Simulation summary

LDA run on CdCu2PbS2Te2 (No. 42), under an applied pressure of 2 GPa finished: density of states N(E) averaged over approximately E_F ± 0.2 eV = 0.240 states/eV per atom
rMS-RPBEl run on C4HfNbSi2 (No. 156) finished: density of states N(E) averaged over approximately E_F ± 0.2 eV = 0.371 states/eV per atom